reaction ScO(OH)(g) + e⁻ → Sc(OH)⁺(g) + O⁻(g) + e⁻
functional: r2SCAN-D4//ωB97X-D3(BJ)
remark: not checked against measurements
thermochemical threshold energy at 0 K: 11.59 eV

Σ51 (551)[1-10] symmetric tilt grain boundary in bcc Mo
functional: PBEsol + Landauer transport
remark: the same calculation in r2SCAN missed its lab check
specific resistance: 0.677 fΩ m²
mean electron reflection probability: 45.0 %
Landauer conductance per area: 0.6655 ×10¹⁵ S/m²

interstitial N atom at the Σ5 (210)[001] symmetric tilt boundary of fluorite-structured NiSi₂, one solute atom per 1.30 nm²
functional: RPBE
remark: not checked against measurements; the cut leaves faces that lie above the crystal's plain ones
Rice-Wang change in the work of separation per solute atom (negative if embrittling) (solute at its most stable site on either fracture surface): -0.29 eV

Mg and Si co-doped wurtzite Al₀.₇₅Sc₀.₂₅N (8.33% and 8.33% of cation sites, respectively), stress-free, one quasi-random Al28Sc12Si4Mg4N48 cell
functional: r2SCAN+rVV10
static permittivity perpendicular to c (at fixed strain): 9.24
static permittivity along c (at fixed strain): 12.60

gas-phase dissociative electron attachment e⁻ + GeH3(NEtMe) → GeH3⁻ + NEtMe
functional: ωB97M-V//ωB97X-D3(BJ)
remark: not checked against measurements
thermochemical threshold energy at 0 K: 1.31 eV

baddeleyite-type hafnium dioxide, La–H complex (La_{Hf}–Hᵢ), charge -1, spin 1/2, about C1 symmetry, nucleus: Hf with 7 O at 2.05 to 2.26 Å, 3.46 Å from the atom with the most spin
functional: PBEsol on HSE06 geometries
remark: hardly checked against measurements for such a metal; this charge is never the stable one; the orbital term is left out, and may be large; the isotropic part lacks core polarization
isotropic ¹⁷⁷Hf hyperfine coupling a: 11.4 MHz
axial ¹⁷⁷Hf hyperfine coupling b (A∥ = a + 2b): -0.59 MHz

MoF₆ on TiN(111) terminated by a complete O layer in the following N positions, with H on one third of the O, coverage 1.08 per nm², intact
functional: r2SCAN+rVV10
remark: an idealized termination; a bond of the surface opens
net Bader charge on the adsorbate: -1.41 e
work function change on adsorption: 2.27 eV
magnitude of the adsorbate's Hirshfeld spin moment: 0.90 μB

bixbyite In2O3 [Ia-3], Al on In's site next to N on O's site, in its lowest form at each charge
functional: DD-r2SCAN
remark: the supercell may bias an open shell's anisotropy; not checked against measurements
lowest principal value of the elastic dipole (positive if it expands the crystal) (charge +2, Fermi level at the valence band top): -8.2 eV
middle principal value of the elastic dipole (positive if it expands the crystal) (charge +2, Fermi level at the valence band top): -3.5 eV
highest principal value of the elastic dipole (positive if it expands the crystal) (charge +2, Fermi level at the valence band top): 5.0 eV